Simulation summary

YIn2AlN4 in I-4 by LDA (remark: without LO-TO splitting) => highest optical phonon frequency at Γ 649 cm-1